Relaxed structures from a DFT study of the reaction N-H* + Cu(dmap)2 → N-Cu(dmap)* + Hdmap (first ligand exchange; dmap = 1-dimethylamino-2-propoxo) on β-Si3N4(0001) with 6.0 NH2 and 6.0 NH per nm²

They can include metastable forms and reference structures, such as a clean host or a free molecule. Learned potentials proposed many of the starting structures, and made any amorphous part.

A slab (C10CuH69N71O2Si45, net moment 1 μB), relaxed in r2SCAN+rVV10 with the first 60 atoms held:
198
Lattice="13.1581 0 0 -6.5791 11.3953 0 0 0 27.5" pbc="T T F"
H 10.907 0.976 6
H 6.859 1.361 6
H 1.971 1.461 6
H 4.328 4.775 6
H 0.28 5.159 6
H 8.55 5.26 6
H -2.251 8.573 6
H 6.859 8.958 6
H 1.971 9.058 6
H 4.546 1.866 6.36
H -0.657 2.727 6.36
H 9.269 3.005 6.359
H -2.033 5.664 6.36
H 5.922 6.525 6.36
H 2.689 6.803 6.359
H 4.546 9.463 6.36
H -0.657 10.323 6.36
H -3.89 10.602 6.359
N 8.772 0 7.197
Si 10.487 0.212 7.197
Si 7.731 1.379 7.197
Si 1.52 2.207 7.197
N -0.203 2.392 7.197
N 4.609 2.426 7.197
N 8.752 2.779 7.197
N 2.193 3.798 7.197
Si 3.908 4.011 7.197
Si 1.152 5.177 7.197
Si 8.099 6.006 7.197
N -1.97 6.225 7.197
N 6.376 6.191 7.197
N 2.173 6.577 7.197
N -4.386 7.597 7.197
Si -2.672 7.809 7.197
Si 7.731 8.975 7.197
Si 1.52 9.804 7.197
N -0.203 9.989 7.197
N 4.609 10.023 7.197
N -4.406 10.375 7.197
N 4.386 0 8.649
N 10.985 1.02 8.649
N 1.97 1.372 8.649
N 6.783 1.406 8.649
Si 5.059 1.591 8.649
Si -1.152 2.42 8.649
Si 9.251 3.586 8.649
N -2.193 3.799 8.649
N 4.406 4.818 8.649
N 0.203 5.205 8.649
N 8.549 5.171 8.649
Si -1.52 5.389 8.649
Si 5.427 6.218 8.649
Si 2.672 7.384 8.649
N 4.386 7.597 8.649
N -2.173 8.617 8.649
N 1.97 8.969 8.649
N 6.782 9.003 8.649
Si 5.059 9.188 8.649
Si -1.152 10.017 8.649
Si -3.908 11.183 8.649
N 8.774 -0.001 10.13
Si 10.495 0.2 10.105
Si 7.739 1.387 10.1
Si 1.505 2.207 10.103
N -0.22 2.392 10.096
N 4.616 2.412 10.094
N 8.76 2.791 10.092
N 2.193 3.797 10.134
Si 3.914 3.999 10.103
Si 1.161 5.189 10.101
Si 8.085 6.008 10.101
N -1.96 6.212 10.095
N 6.36 6.19 10.095
N 2.182 6.59 10.094
N -4.385 7.598 10.131
Si -2.664 7.798 10.102
Si 7.738 8.987 10.102
Si 1.506 9.803 10.104
N -0.22 9.99 10.094
N 4.619 10.009 10.094
N -4.399 10.389 10.095
Si 9.249 3.606 11.547
N 4.384 0 11.646
N 10.995 0.998 11.561
N 1.946 1.372 11.559
N 6.794 1.419 11.552
Si 5.075 1.586 11.553
Si -1.165 2.405 11.558
N -2.191 3.799 11.648
N 4.415 4.796 11.559
N 0.218 5.216 11.557
N 8.534 5.178 11.555
Si -1.501 5.386 11.555
Si 5.415 6.206 11.557
Si 2.667 7.404 11.555
N 4.387 7.597 11.648
N -2.167 8.599 11.557
N 1.944 8.972 11.559
N 6.797 9.015 11.557
Si 5.076 9.184 11.557
Si -1.162 10.007 11.556
Si -3.912 11.197 11.557
N -0.161 2.434 12.947
N 4.56 2.444 12.939
N 8.754 2.727 12.923
N -2.015 6.249 12.938
N 6.421 6.217 12.94
N 2.188 6.508 12.928
N -0.159 10.029 12.937
N 4.567 10.05 12.937
N -4.399 10.317 12.939
Si 10.472 0.221 13.032
Si 7.728 1.36 13.011
Si 1.535 2.205 13.022
Si 3.9 4.019 13.022
Si 1.152 5.158 13.015
Si 8.115 6.004 13.02
Si -2.682 7.821 13.017
Si 7.726 8.957 13.02
Si 1.537 9.803 13.034
N 8.771 -0.001 13.173
N 2.195 3.792 13.188
N 8.773 7.593 13.188
H 4.143 1.81 13.62
H 9.476 2.758 13.634
H -0.465 3.164 13.592
H -2.426 5.615 13.623
H 2.941 6.471 13.614
H 6.083 6.896 13.622
H 4.142 9.419 13.618
H -3.647 10.281 13.627
H -0.5 10.704 13.619
N 6.762 1.344 14.445
N 2.091 1.366 14.43
N 4.345 4.915 14.432
N 0.151 5.096 14.43
N 8.67 5.171 14.434
N -2.228 8.716 14.429
N 2.086 8.947 14.407
N 6.719 8.9 14.426
N 10.94 1.008 14.486
H 11.793 1.547 14.498
H 6.088 2.1 14.485
H 1.809 7.981 14.493
H -1.238 8.895 14.539
H 6.056 9.655 14.539
H 1.747 0.425 14.561
H 8.324 4.237 14.599
H 5.322 5.137 14.563
H -0.498 5.86 14.56
H 10.234 1.352 15.122
H 7.367 1.373 15.267
H 2.012 1.907 15.281
H 3.916 4.603 15.292
H 0.669 4.912 15.279
H 8.62 5.724 15.279
H -2.631 8.358 15.284
H 7.208 8.701 15.287
H 2.139 9.385 15.323
H 4.085 7.928 15.854
H -0.479 10.623 15.922
H 6.726 3.544 16.48
H 4.836 10.166 16.501
H 11.775 0.964 16.681
H 5.834 1.266 16.734
C 4.003 7.668 16.911
C -0.553 10.229 16.934
H 3.225 6.908 17.013
H -0.074 9.25 16.98
O 8.504 1.671 17.181
H 4.953 7.238 17.241
H -1.616 10.142 17.202
O 2.373 9.387 17.376
C 7.01 3.519 17.535
Cu 2.187 11.24 17.456
C 4.673 9.994 17.569
C 11.575 1.005 17.748
C 6.236 1.137 17.739
H 7.856 4.194 17.675
C 3.628 8.892 17.738
N 0.148 11.14 17.846
C 7.411 2.106 17.933
H 11.046 1.93 17.979
H 5.634 9.737 18.042
H 6.169 3.884 18.132
N 4.149 11.263 18.117
H 12.524 0.968 18.3
H 5.426 1.314 18.458
H 3.62 8.581 18.803
H 7.666 2.12 19.015
C 0.071 10.643 19.224
H 0.56 9.67 19.273
H -0.975 10.549 19.545
C 4.008 11.217 19.578
H 10.178 0.773 19.92
H 3.336 10.412 19.868
H 0.581 11.337 19.894
H 4.984 11.059 20.057

A slab (C10CuH69N71O2Si45, net moment 1 μB), relaxed in r2SCAN+rVV10 with the first 60 atoms held:
198
Lattice="13.1581 0 0 -6.5791 11.3953 0 0 0 27.5" pbc="T T F"
H 10.907 0.976 6
H 6.859 1.361 6
H 1.971 1.461 6
H 4.328 4.775 6
H 0.28 5.159 6
H 8.55 5.26 6
H -2.251 8.573 6
H 6.859 8.958 6
H 1.971 9.058 6
H 4.546 1.866 6.36
H -0.657 2.727 6.36
H 9.269 3.005 6.359
H -2.033 5.664 6.36
H 5.922 6.525 6.36
H 2.689 6.803 6.359
H 4.546 9.463 6.36
H -0.657 10.323 6.36
H -3.89 10.602 6.359
N 8.772 0 7.197
Si 10.487 0.212 7.197
Si 7.731 1.379 7.197
Si 1.52 2.207 7.197
N -0.203 2.392 7.197
N 4.609 2.426 7.197
N 8.752 2.779 7.197
N 2.193 3.798 7.197
Si 3.908 4.011 7.197
Si 1.152 5.177 7.197
Si 8.099 6.006 7.197
N -1.97 6.225 7.197
N 6.376 6.191 7.197
N 2.173 6.577 7.197
N -4.386 7.597 7.197
Si -2.672 7.809 7.197
Si 7.731 8.975 7.197
Si 1.52 9.804 7.197
N -0.203 9.989 7.197
N 4.609 10.023 7.197
N -4.406 10.375 7.197
N 4.386 0 8.649
N 10.985 1.02 8.649
N 1.97 1.372 8.649
N 6.783 1.406 8.649
Si 5.059 1.591 8.649
Si -1.152 2.42 8.649
Si 9.251 3.586 8.649
N -2.193 3.799 8.649
N 4.406 4.818 8.649
N 0.203 5.205 8.649
N 8.549 5.171 8.649
Si -1.52 5.389 8.649
Si 5.427 6.218 8.649
Si 2.672 7.384 8.649
N 4.386 7.597 8.649
N -2.173 8.617 8.649
N 1.97 8.969 8.649
N 6.782 9.003 8.649
Si 5.059 9.188 8.649
Si -1.152 10.017 8.649
Si -3.908 11.183 8.649
N 8.772 0 10.127
Si 10.493 0.201 10.101
Si 7.739 1.39 10.099
Si 1.506 2.207 10.103
N -0.219 2.393 10.095
N 4.614 2.411 10.093
N 8.76 2.792 10.094
N 2.192 3.798 10.13
Si 3.913 3.998 10.1
Si 1.159 5.189 10.104
Si 8.084 6.006 10.102
N -1.961 6.212 10.095
N 6.359 6.191 10.095
N 2.181 6.591 10.096
N -4.386 7.597 10.131
Si -2.665 7.797 10.1
Si 7.738 8.987 10.101
Si 1.506 9.805 10.103
N -0.219 9.987 10.096
N 4.618 10.011 10.094
N -4.399 10.389 10.095
N 10.99 1.005 11.554
N 1.949 1.375 11.559
N 6.792 1.419 11.551
Si 5.073 1.581 11.551
Si -1.163 2.41 11.557
Si 9.248 3.603 11.554
N -2.193 3.8 11.646
N 4.412 4.799 11.553
N 0.217 5.22 11.56
N 8.529 5.174 11.556
Si -1.503 5.386 11.557
Si 5.414 6.207 11.556
Si 2.667 7.403 11.559
N -2.169 8.597 11.556
N 1.952 8.975 11.558
N 6.795 9.016 11.556
Si 5.075 9.186 11.555
Si -1.161 10.001 11.559
Si -3.913 11.197 11.558
N -2.193 11.39 11.648
N 4.387 7.599 11.652
N -0.163 2.42 12.942
N 4.552 2.441 12.93
N 8.756 2.728 12.935
N -2.022 6.249 12.939
N 6.418 6.214 12.94
N 2.177 6.526 12.94
N -0.157 10.012 12.947
N 4.568 10.055 12.938
N -4.405 10.32 12.941
Si 10.476 0.232 13.017
Si 7.725 1.366 13.009
Si 1.532 2.21 13.022
Si 3.894 4.015 13.009
Si 1.146 5.165 13.026
Si 8.112 6.003 13.02
Si -2.691 7.819 13.013
Si 7.722 8.959 13.018
Si 1.542 9.808 13.025
N 8.771 0.004 13.167
N 2.192 3.798 13.179
N 8.765 7.593 13.182
H 4.136 1.81 13.614
H 9.514 2.675 13.615
H -0.505 3.084 13.635
H -2.434 5.614 13.623
H 2.921 6.501 13.636
H 6.078 6.889 13.625
H 4.141 9.422 13.613
H -3.65 10.274 13.625
H -0.489 10.703 13.62
N 10.887 1.125 14.437
N 6.724 1.312 14.419
N 2.087 1.381 14.436
N 4.361 4.89 14.425
N 0.157 5.113 14.443
N 8.676 5.176 14.428
N -2.251 8.728 14.418
N 6.718 8.896 14.43
N 2.122 9.008 14.44
H 6.054 2.063 14.519
H 5.349 5.073 14.532
H -0.514 5.865 14.534
H -1.265 8.931 14.503
H 6.066 9.659 14.549
H 1.766 0.431 14.562
H 11.862 1.315 14.617
H 8.382 4.221 14.571
H 1.799 8.078 14.664
H 10.413 0.791 15.267
H 7.257 1.188 15.269
H 1.976 1.919 15.285
H 3.966 4.507 15.274
H 0.699 5.036 15.296
H 8.641 5.713 15.283
H -2.621 8.35 15.28
H 7.231 8.718 15.283
H 2.227 9.59 15.265
H 4.169 7.902 15.766
H -0.106 9.779 15.973
H -0.469 7.57 16.292
H 4.59 10 16.269
H 3.353 6.447 16.351
H 5.111 6.653 16.612
C 4.14 7.166 16.568
H 0.662 11.158 16.755
C -0.112 10.403 16.864
H -0.831 5.231 17.029
H -1.097 10.879 16.962
H 11.306 0.886 17.27
C 4.303 10.163 17.328
C -0.281 7.298 17.351
O 2.921 10.319 17.443
H -2.184 6.262 17.503
O 1.077 7.068 17.568
C -1.119 6.067 17.666
Cu 2.012 8.69 17.7
H 6.125 11.291 17.711
C 11.621 0.003 17.826
N 3.837 7.81 17.852
H 5.788 8.655 17.939
H -1.755 8.795 18.032
N 0.214 9.597 18.046
C 4.742 8.94 18.135
C -0.722 8.469 18.229
H -0.972 5.773 18.709
H 3.087 6.058 18.696
H 11.391 0.171 18.881
C 3.847 6.806 18.919
H 4.833 6.329 18.998
H 1.059 11.214 19.055
H 4.639 9.18 19.197
C 0.286 10.466 19.224
H -0.649 8.147 19.271
H -0.678 10.961 19.405
H 3.604 7.281 19.869
H 0.55 9.872 20.098

A slab (C10CuH69N71O2Si45, net moment 1 μB), relaxed in r2SCAN+rVV10 with the first 60 atoms held:
198
Lattice="13.1581 0 0 -6.5791 11.3953 0 0 0 27.5" pbc="T T F"
H 10.907 0.976 6
H 6.859 1.361 6
H 1.971 1.461 6
H 4.328 4.775 6
H 0.28 5.159 6
H 8.55 5.26 6
H -2.251 8.573 6
H 6.859 8.958 6
H 1.971 9.058 6
H 4.546 1.866 6.36
H -0.657 2.727 6.36
H 9.269 3.005 6.359
H -2.033 5.664 6.36
H 5.922 6.525 6.36
H 2.689 6.803 6.359
H 4.546 9.463 6.36
H -0.657 10.323 6.36
H -3.89 10.602 6.359
N 8.772 0 7.197
Si 10.487 0.212 7.197
Si 7.731 1.379 7.197
Si 1.52 2.207 7.197
N -0.203 2.392 7.197
N 4.609 2.426 7.197
N 8.752 2.779 7.197
N 2.193 3.798 7.197
Si 3.908 4.011 7.197
Si 1.152 5.177 7.197
Si 8.099 6.006 7.197
N -1.97 6.225 7.197
N 6.376 6.191 7.197
N 2.173 6.577 7.197
N -4.386 7.597 7.197
Si -2.672 7.809 7.197
Si 7.731 8.975 7.197
Si 1.52 9.804 7.197
N -0.203 9.989 7.197
N 4.609 10.023 7.197
N -4.406 10.375 7.197
N 4.386 0 8.649
N 10.985 1.02 8.649
N 1.97 1.372 8.649
N 6.783 1.406 8.649
Si 5.059 1.591 8.649
Si -1.152 2.42 8.649
Si 9.251 3.586 8.649
N -2.193 3.799 8.649
N 4.406 4.818 8.649
N 0.203 5.205 8.649
N 8.549 5.171 8.649
Si -1.52 5.389 8.649
Si 5.427 6.218 8.649
Si 2.672 7.384 8.649
N 4.386 7.597 8.649
N -2.173 8.617 8.649
N 1.97 8.969 8.649
N 6.782 9.003 8.649
Si 5.059 9.188 8.649
Si -1.152 10.017 8.649
Si -3.908 11.183 8.649
N 8.773 -0.001 10.128
Si 10.492 0.2 10.102
Si 7.736 1.385 10.101
Si 1.505 2.208 10.1
N -0.221 2.39 10.095
N 4.618 2.411 10.094
N 8.761 2.788 10.097
N 2.192 3.798 10.128
Si 3.913 3.996 10.1
Si 1.162 5.193 10.101
Si 8.087 6.01 10.098
N -1.961 6.213 10.094
N 6.361 6.187 10.094
N 2.182 6.596 10.099
N -4.385 7.598 10.123
Si -2.665 7.799 10.1
Si 7.739 8.986 10.1
Si 1.507 9.803 10.109
N -0.218 9.988 10.093
N 4.62 10.01 10.101
N -4.4 10.389 10.094
Si 9.25 3.607 11.547
N 10.98 1.006 11.56
N 1.947 1.374 11.555
N 6.795 1.406 11.553
Si 5.075 1.582 11.555
Si -1.168 2.41 11.552
N -2.191 3.805 11.647
N 4.407 4.799 11.553
N 0.22 5.22 11.554
N 8.545 5.183 11.551
Si -1.497 5.39 11.553
Si 5.412 6.202 11.551
Si 2.664 7.412 11.564
N -2.171 8.601 11.554
N 1.955 8.985 11.568
N 6.799 9.003 11.554
Si 5.08 9.18 11.562
Si -1.161 10.006 11.554
Si -3.915 11.197 11.556
N -2.197 11.393 11.649
N 4.388 7.595 11.655
N -0.162 2.437 12.936
N 4.547 2.45 12.93
N 8.731 2.735 12.92
N 6.421 6.195 12.933
N -2.004 6.259 12.936
N 2.173 6.527 12.941
N -0.158 10.009 12.931
N 4.597 10.06 12.944
N -4.417 10.323 12.94
Si 10.47 0.207 13.02
Si 7.716 1.363 13.025
Si 1.536 2.213 13.014
Si 3.89 4.025 13.015
Si 1.145 5.168 13.021
Si 8.117 6.011 13.008
Si -2.674 7.828 13.019
Si 7.721 8.954 13.021
Si 1.533 9.802 13.06
N 8.774 0.01 13.192
N 2.187 3.801 13.176
N -4.376 7.592 13.17
H 4.134 1.82 13.617
H -0.474 3.15 13.598
H 2.925 6.483 13.628
H 6.081 6.878 13.608
H -3.665 10.286 13.627
H -0.529 10.628 13.647
H -2.339 5.619 13.65
H 9.153 3.098 13.764
H 4.404 9.476 13.752
H 12.058 1.264 14.273
N 2.072 1.374 14.427
N 6.714 1.357 14.415
N 4.329 4.923 14.424
N 0.143 5.081 14.422
N -2.243 8.722 14.434
N 6.779 8.816 14.445
H 1.753 0.418 14.503
N 11.1 0.964 14.485
H 6.002 2.062 14.519
N 8.616 5.169 14.451
N 1.911 9.021 14.527
H 5.306 5.129 14.569
H -0.472 5.85 14.64
H 1.777 8.021 14.562
H -1.263 8.888 14.614
H 10.64 1.838 14.718
H 8.023 4.41 14.759
H 6.037 9.403 14.811
H 2.72 9.313 15.074
H 8.804 5.784 15.232
H 7.21 8.264 15.169
H 7.085 1.026 15.288
H 1.87 1.88 15.28
H 3.876 4.629 15.278
H 0.566 4.695 15.254
H -2.729 8.444 15.275
H 8.632 0.046 15.981
H -2.3 4.244 16.007
O 4.425 9.82 16.023
H 4.972 7.238 16.107
H 9.35 2.236 16.264
Cu 11.48 0.221 16.415
H -5.356 10.66 16.37
H 3.287 7.439 16.582
O 11.971 1.987 16.906
C 4.317 7.586 16.91
H 6.705 8.822 17.048
C 8.447 0.048 17.055
C -2.108 4.193 17.083
C 4.578 9.06 17.184
H 7.452 0.475 17.275
H 1.138 0.755 17.34
C 9.591 2.179 17.331
H -1.116 4.607 17.268
H 1.868 10.401 17.377
C -5.531 11.064 17.367
C 11.003 2.742 17.552
H 10.314 4.813 17.606
N 9.51 0.771 17.739
C 5.99 9.277 17.735
H 4.486 6.974 17.801
N 6.268 10.727 17.798
H 8.836 2.787 17.863
H 3.865 9.397 17.968
H -4.78 10.652 18.057
H 11.176 2.75 18.652
H 6.13 8.812 18.721
H -0.521 0.953 19.091
C 6.036 11.26 19.14
C 9.308 0.675 19.18
H 8.328 1.09 19.471
H 5.061 10.936 19.495
H 2.76 11.024 19.489
H 10.082 1.224 19.711
H 6.805 10.902 19.839

A slab (C10CuH69N71O2Si45, net moment 1 μB), relaxed in r2SCAN+rVV10 with the first 60 atoms held:
198
Lattice="13.1581 0 0 -6.5791 11.3953 0 0 0 27.5" pbc="T T F"
H 10.907 0.976 6
H 6.859 1.361 6
H 1.971 1.461 6
H 4.328 4.775 6
H 0.28 5.159 6
H 8.55 5.26 6
H -2.251 8.573 6
H 6.859 8.958 6
H 1.971 9.058 6
H 4.546 1.866 6.36
H -0.657 2.727 6.36
H 9.268 3.005 6.359
H -2.033 5.664 6.36
H 5.922 6.525 6.36
H 2.69 6.803 6.359
H 4.546 9.463 6.36
H -0.657 10.323 6.36
H -3.89 10.602 6.359
N 8.772 0 7.197
Si 10.487 0.212 7.197
Si 7.731 1.378 7.197
Si 1.52 2.207 7.197
N -0.203 2.392 7.197
N 4.609 2.426 7.197
N 8.752 2.779 7.197
N 2.193 3.798 7.197
Si 3.908 4.011 7.197
Si 1.152 5.177 7.197
Si 8.099 6.006 7.197
N -1.97 6.225 7.197
N 6.376 6.19 7.197
N 2.173 6.577 7.197
N -4.386 7.597 7.197
Si -2.672 7.809 7.197
Si 7.731 8.975 7.197
Si 1.52 9.804 7.197
N -0.203 9.989 7.197
N 4.609 10.023 7.197
N -4.406 10.375 7.197
N 4.386 0 8.649
N 10.985 1.02 8.649
N 1.97 1.372 8.649
N 6.782 1.406 8.649
Si 5.059 1.591 8.649
Si -1.152 2.42 8.649
Si 9.251 3.586 8.649
N -2.193 3.798 8.649
N 4.406 4.818 8.649
N 0.203 5.205 8.649
N 8.549 5.171 8.649
Si -1.52 5.39 8.649
Si 5.427 6.218 8.649
Si 2.672 7.384 8.649
N 4.386 7.597 8.649
N -2.173 8.617 8.649
N 1.97 8.969 8.649
N 6.782 9.003 8.649
Si 5.059 9.188 8.649
Si -1.152 10.017 8.649
Si -3.908 11.183 8.649
N 8.772 0 10.128
Si 10.493 0.201 10.102
Si 7.739 1.39 10.1
Si 1.505 2.207 10.103
N -0.219 2.393 10.096
N 4.614 2.411 10.093
N 8.76 2.792 10.094
N 2.192 3.798 10.131
Si 3.912 3.998 10.1
Si 1.158 5.19 10.104
Si 8.084 6.006 10.102
N -1.962 6.211 10.095
N 6.359 6.191 10.096
N 2.181 6.591 10.097
N -4.386 7.597 10.131
Si -2.665 7.796 10.101
Si 7.738 8.987 10.102
Si 1.506 9.805 10.103
N -0.219 9.987 10.096
N 4.617 10.011 10.095
N -4.399 10.389 10.095
N 10.99 1.005 11.554
N 1.95 1.375 11.558
N 6.792 1.419 11.551
Si 5.073 1.581 11.551
Si -1.163 2.41 11.558
Si 9.247 3.603 11.555
N -2.193 3.8 11.647
N 4.412 4.8 11.553
N 0.216 5.22 11.561
N 8.527 5.174 11.557
Si -1.503 5.386 11.557
Si 5.413 6.207 11.556
Si 2.666 7.403 11.56
N -2.169 8.596 11.557
N 1.951 8.975 11.559
N 6.794 9.016 11.556
Si 5.075 9.187 11.556
Si -1.162 10.001 11.559
Si -3.913 11.197 11.557
N -2.193 11.389 11.648
N 4.386 7.6 11.651
N -0.161 2.419 12.943
N 4.554 2.441 12.93
N 8.755 2.728 12.936
N -2.023 6.247 12.94
N 6.416 6.216 12.94
N 2.177 6.526 12.941
N -0.157 10.012 12.947
N 4.569 10.056 12.938
N -4.405 10.32 12.939
Si 10.475 0.233 13.018
Si 7.725 1.366 13.01
Si 1.533 2.21 13.022
Si 3.895 4.015 13.009
Si 1.146 5.164 13.026
Si 8.11 6.003 13.02
Si -2.692 7.818 13.014
Si 7.722 8.959 13.018
Si 1.541 9.807 13.026
N 8.771 0.004 13.168
N 2.193 3.798 13.178
N 8.764 7.593 13.182
H 4.136 1.81 13.613
H 9.513 2.676 13.617
H -0.503 3.082 13.637
H -2.438 5.612 13.622
H 2.921 6.501 13.636
H 6.075 6.889 13.625
H 4.142 9.423 13.614
H -3.651 10.274 13.623
H -0.489 10.705 13.618
N 10.885 1.127 14.437
N 6.723 1.31 14.42
N 2.094 1.379 14.433
N 4.361 4.889 14.426
N 0.158 5.111 14.443
N 8.671 5.176 14.43
N -2.251 8.73 14.417
N 6.721 8.899 14.431
N 2.121 9.009 14.442
H 6.056 2.063 14.523
H 5.349 5.072 14.534
H -0.519 5.859 14.527
H -1.265 8.935 14.497
H 1.774 0.429 14.559
H 11.86 1.316 14.619
H 8.376 4.22 14.57
H 6.073 9.665 14.555
H 1.801 8.079 14.67
H 10.411 0.794 15.267
H 7.258 1.18 15.269
H 1.992 1.915 15.284
H 3.966 4.504 15.273
H 0.703 5.05 15.296
H 8.629 5.712 15.285
H -2.615 8.351 15.282
H 7.236 8.716 15.283
H 2.228 9.594 15.266
H 4.195 7.961 15.75
H -0.119 9.739 15.982
H 3.428 6.478 16.324
H -0.459 7.512 16.307
H 4.597 10.058 16.273
C 4.191 7.219 16.546
H 5.178 6.736 16.584
H 0.635 11.132 16.755
C -0.126 10.364 16.872
H -1.116 10.825 16.982
H -0.744 5.172 17.069
H 11.254 0.94 17.289
C 4.296 10.208 17.33
C -0.241 7.254 17.363
O 2.909 10.334 17.432
H -2.112 6.164 17.578
O 1.125 7.053 17.553
C -1.038 6.003 17.71
Cu 2.031 8.688 17.69
H 6.087 11.373 17.746
C 11.579 0.06 17.845
N 3.871 7.843 17.836
H 5.804 8.726 17.946
H -1.732 8.728 18.057
C 4.752 8.989 18.133
N 0.224 9.564 18.05
C -0.692 8.419 18.243
H -0.847 5.722 18.748
H 3.165 6.062 18.657
H 11.33 0.218 18.897
C 3.903 6.827 18.892
H 4.902 6.376 18.968
H 1.035 11.204 19.052
H 4.635 9.22 19.197
C 0.286 10.433 19.229
H -0.603 8.101 19.286
H -0.69 10.898 19.424
H 3.645 7.284 19.847
H 0.58 9.845 20.099

A slab (C5CuH56N70OSi45, net moment 1 μB), relaxed in r2SCAN+rVV10 with the first 60 atoms held:
178
Lattice="13.1581 0 0 -6.5791 11.3953 0 0 0 27.5" pbc="T T F"
H 10.907 0.976 6
H 6.859 1.361 6
H 1.971 1.461 6
H 4.328 4.775 6
H 0.28 5.159 6
H 8.55 5.26 6
H -2.251 8.573 6
H 6.859 8.958 6
H 1.971 9.058 6
H 4.546 1.866 6.36
H -0.657 2.727 6.36
H 9.269 3.005 6.359
H -2.033 5.664 6.36
H 5.922 6.525 6.36
H 2.689 6.803 6.359
H 4.546 9.463 6.36
H -0.657 10.323 6.36
H -3.89 10.602 6.359
N 8.772 0 7.197
Si 10.487 0.212 7.197
Si 7.731 1.379 7.197
Si 1.52 2.207 7.197
N -0.203 2.392 7.197
N 4.609 2.426 7.197
N 8.752 2.779 7.197
N 2.193 3.798 7.197
Si 3.908 4.011 7.197
Si 1.152 5.177 7.197
Si 8.099 6.006 7.197
N -1.97 6.225 7.197
N 6.376 6.191 7.197
N 2.173 6.577 7.197
N -4.386 7.597 7.197
Si -2.672 7.809 7.197
Si 7.731 8.975 7.197
Si 1.52 9.804 7.197
N -0.203 9.989 7.197
N 4.609 10.023 7.197
N -4.406 10.375 7.197
N 4.386 0 8.649
N 10.985 1.02 8.649
N 1.97 1.372 8.649
N 6.783 1.406 8.649
Si 5.059 1.591 8.649
Si -1.152 2.42 8.649
Si 9.251 3.586 8.649
N -2.193 3.799 8.649
N 4.406 4.818 8.649
N 0.203 5.205 8.649
N 8.549 5.171 8.649
Si -1.52 5.389 8.649
Si 5.427 6.218 8.649
Si 2.672 7.384 8.649
N 4.386 7.597 8.649
N -2.173 8.617 8.649
N 1.97 8.969 8.649
N 6.782 9.003 8.649
Si 5.059 9.188 8.649
Si -1.152 10.017 8.649
Si -3.908 11.183 8.649
N 8.773 0.001 10.126
Si 10.492 0.201 10.1
Si 7.739 1.391 10.1
Si 1.505 2.209 10.101
N -0.221 2.391 10.097
N 4.618 2.415 10.092
N 8.759 2.794 10.096
N 2.191 3.798 10.122
Si 3.911 4 10.105
Si 1.158 5.186 10.101
Si 8.085 6.008 10.101
N -1.961 6.21 10.096
N 6.358 6.189 10.102
N 2.179 6.591 10.098
N -4.384 7.595 10.123
Si -2.665 7.796 10.101
Si 7.74 8.985 10.103
Si 1.507 9.808 10.099
N -0.218 9.986 10.094
N 4.619 10.011 10.096
N -4.398 10.388 10.093
Si 5.075 1.583 11.549
Si 5.089 9.179 11.549
N 10.981 1.006 11.554
N 1.953 1.379 11.552
N 6.796 1.414 11.553
Si -1.164 2.408 11.559
Si 9.243 3.606 11.557
N 4.397 4.799 11.564
N 0.215 5.211 11.555
N 8.534 5.181 11.556
Si -1.504 5.388 11.56
Si 5.408 6.198 11.562
Si 2.67 7.407 11.552
N -2.169 8.597 11.555
N 1.959 8.982 11.554
N 6.804 9.009 11.558
Si -1.168 10.003 11.553
Si -3.912 11.202 11.551
N -2.192 11.393 11.639
N -2.195 3.8 11.659
N 4.387 7.598 11.655
N -0.158 2.402 12.944
N 4.573 2.441 12.931
N 8.741 2.727 12.938
N 6.423 6.213 12.939
N -2.008 6.26 12.944
N 2.164 6.522 12.927
N -0.164 10.016 12.938
N 4.563 10.062 12.918
N -4.406 10.337 12.933
Si 10.469 0.23 13.014
Si 7.715 1.361 13.019
Si 1.542 2.205 13.021
Si 3.9 4.005 13.042
Si 1.145 5.153 13.017
Si 8.116 6.013 13.02
Si -2.686 7.83 13.022
Si 7.733 8.974 13.038
Si 1.529 9.809 13.017
N 2.19 3.798 13.16
N 8.768 7.597 13.17
N 2.191 11.394 13.18
H 4.177 1.808 13.624
H 9.494 2.696 13.623
H -0.496 3.079 13.627
H -2.425 5.627 13.626
H -3.664 10.316 13.63
H -0.503 10.698 13.616
H 2.736 6.729 13.736
H 4.372 9.44 13.696
H 5.95 6.583 13.757
N 10.907 1.108 14.433
N 6.725 1.278 14.432
N 2.111 1.398 14.434
N 0.163 5.096 14.436
N 8.678 5.179 14.426
N -2.27 8.733 14.431
N 4.468 4.633 14.538
H 1.181 8.167 14.544
N 1.877 8.909 14.465
N 6.87 9.153 14.522
H 6.345 10.022 14.511
H 1.815 0.459 14.647
H 11.869 1.352 14.609
H 6.052 2.007 14.614
H 8.362 4.23 14.568
H 5.482 4.631 14.561
H -0.52 5.825 14.584
H -1.31 8.968 14.625
H 6.214 8.429 14.808
H 4.181 5.544 14.885
H 10.378 0.909 15.267
H 7.195 0.969 15.27
H 2.224 1.975 15.254
H 0.653 4.846 15.283
H 8.635 5.72 15.278
H -2.803 8.523 15.262
Cu 3.201 8.685 15.642
O 4.605 7.424 15.657
H 6.415 5.611 16.442
H 7.165 7.221 16.449
H 4.683 11.067 16.95
C 6.453 6.569 16.961
C 5.073 7.208 16.962
H 5.876 9.168 17.184
H 4.389 6.531 17.508
N 3.809 9.242 17.492
H 2.991 11.175 17.485
C 5.112 8.557 17.674
C 3.952 10.692 17.665
H 6.805 6.392 17.981
H 1.843 9.199 18.229
H 2.7 7.65 18.312
C 2.803 8.727 18.434
H 5.35 8.474 18.744
H 4.287 10.933 18.682
H 3.098 8.941 19.47
